| Formula | Space group | Method | Remark | Wavenumber of the most imaginary phonon mode [cm-1] |
|---|---|---|---|---|
| Sr2CaF7 | C2/m | DFT (r2SCAN) | has imaginary modes | -436 |